Computed values

We ran rev-vdW-DF2//r2SCAN+rVV10 on the reaction Ru(tmm)(CO)3 → Ru(tmm)(CO)2* + CO (Ru(tmm)(CO)3 = tricarbonyl(trimethylenemethane)ruthenium) at a full inhibitor layer of butyltrihydroxysilane (bound by Si(nBu)(OH)3 → SiC4H11O3* + H*; 2.8 per nm²) on methylated amorphous SiO2 with 2.8 Si-CH3/nm² and 1.4 OH/nm² (model of SiOCH) (1.45 nm² cell) (remark: not checked against measurements; a surface atom is drawn up, over an unknown barrier; an unconfirmed saddle; one patch of a glass that a learned potential made; the slab may have a lower form) and found that its TS energy relative to separated reactants is 1.67 eV, its activation energy from the adsorbed state is 2.22 eV and its ΔETS, inhibited minus uninhibited surface, each at its best site is 0.47 eV.
We ran HSE06 + Boltzmann transport with a constant relaxation time on Zr3Cu4Ge2 in P-62m (r2SCAN structure) (remark: the same calculation in r2SCAN missed its lab check on Hall coefficients for a constant mean free path) and found that its weak-field ordinary Hall coefficient at 295 K with the magnetic field along the a axis is -1.51 ×10⁻¹⁰ m³/C, its low-field ordinary RH (295 K, H ∥ c) is 2.45 ×10⁻¹⁰ m³/C and its ordinary Hall effect (OHE) coefficient averaged over orientations at 295 K (weak field, negative for electrons) is -0.187 ×10⁻¹⁰ m³/C.
We ran HSE06 on r2SCAN geometries on an In atom (bonded to 6 O at 2.11 to 2.54 Å) in amorphous In-Zn oxide (In:Zn = 1:1) (defect-free, quenched sample 1) (remark: such values missed their lab check, which had only other elements; a learned potential made the glass) and found that its ¹¹⁵In NQCC (C_Q) is 262 MHz.
We ran r2SCAN meta-GGA on a Ca_i center in 4H-carborundum (in the lowest form on its migration path) (remark: a rival form or path lies close; not checked against measurements) and found that its min eig(Pij), elastic dipole tensor, q = +2, EF − E_VBM = 0 (positive for expansion) is 19.1 eV, its elastic dipole tensor, middle principal component, q = +2, EF at VBM, positive if the defect expands the lattice is 32.9 eV and its highest principal component of the elastic dipole tensor, P_max (charge state +2, Fermi level at the valence band maximum, positive for expansion of the host) is 32.9 eV.
When the reaction in water of the HF2⁻ anion with the silicon nitride model compound Si(NH2)(OH)2-N(SiH3)2 to break the Si–N bond (3 further explicit waters, etchant at 1 mol/L, associative path) is calculated with B3LYP-D4/C-PCM (remark: this method missed its lab check; probably overstates the barrier, as another protonated group would leave first; ωB97M-V's Si-N barriers are far below those from measured etch rates), the free energy rise between the two structures that determine the ωB97M-V barrier (25 °C) is 54.0 kJ/mol.
When aqueous [NbF5(OH)]⁻ (octahedral, singlet) is calculated with ωB97M-V/SMD//B3LYP-D4 with 12 explicit outer waters, the Σq_IAO(outer H2O) is -0.01 e.
When the V_Ga-H_i complex in indium gallium zinc oxide in P2/m, #10 (Ga and Zn ordered in rows, charge -2, Cs symmetry, atom: the defect's H, with 1 O as neighbours) is calculated with r2SCAN meta-GGA, the largest eigenvalue of the on-site force-constant matrix (all other atoms held fixed) is 40.7 eV/Å², the on-site IFC (intermediate axis, other atoms fixed) is 3.17 eV/Å², the on-site IFC (softest axis, other atoms fixed) is 2.21 eV/Å² and the harmonic zero-point energy difference (H minus D) is 88 meV.
We ran ωB97M-V//r2SCAN+rVV10 on acetic acid adsorbed on bare β-Si3N4(0001) (coverage 0.67 per nm², intact) (remark: not checked against measurements; the surface is metastable, as it has a lower form; at best metastable, as a reacted form is lower in r2SCAN+rVV10) and found that its E_slab+ads − E_slab − E_ads,free is -2.93 eV.